At the r²SCAN+DMFT at 600 K with a fixed double counting level, Co1 Hf1 Si1 in No. 62 shows a resistivity's change with a tenth of the assumed scattering rate of 82 %.